Computed values

[r²SCAN+D4] KHgBiBr3Cl3 (P1) (remark: doubtful): direction-averaged hole mass m_h (harmonic mean) = 2.779 m₀
[PBEsol+D3(BJ)] Ga2AlP2As (P3m1): direction-averaged hole mass m_h (harmonic mean) = 0.234 m₀, Hill shear modulus = 46.32 GPa, Young's modulus E in the Hill approximation = 117.9 GPa, c11 = 157.0 GPa, c12 = 55.54 GPa
[rev-vdW-DF2] SnHgNa₂Se₄ (I4̄): direction-averaged hole mass m_h (harmonic mean) = 0.427 m₀
[WC] CdPtNbLi (F4̄3m): direction-averaged hole mass m_h (harmonic mean) = 0.260 m₀